{"formula": "Ga-on-Al substitutional defect near the amorphous Al2O3/amorphous InGaZnO4 heterointerface", "case": "4.9 Å into the amorphous Al2O3 from interface 2, at a site bonded to 5 O", "xc": "HSE06", "remark": "one site in one model; shallow levels aren't counted", "charge state stable throughout the band gap of amorphous InGaZnO4 [e]": 0.00}